DFT results

Ca₄Ta₂O₉ [P3̄c1] by DFT-r2SCAN => maximum directional lattice thermal conductivity at 300 K from the Boltzmann transport equation with r2SCAN 5.08 W m-1 K-1